{"formula": "D019 Ni₃In", "case": "(11-20)-plane biaxial strain: +1.5%", "xc": "vdW-DF", "N(E) within ~0.2 eV of E_F [states/eV per atom]": 1.452, "maximum local spin moment [μB]": 0.001}
{"formula": "Sc₅Ga₃N₈", "sg": "P4mm", "xc": "LDA", "remark": "doubtful: it includes the strain energy of another functional's geometry", "enthalpy of formation [eV per atom]": -1.59}